Computed values

formula; symmetry; theory; formation enthalpy [eV per atom]
MgHfCu4; F-43m; r2SCAN; -0.15
cubic Ti3Tc2Al; #227; r2SCAN; -0.32